DFT results

Q: What does vdW-DF2 give for Pd₃Cu intermetallic in Pm3̄m (remark: without LO-TO splitting)?
A: The ω_max(Γ) is 189 1/cm.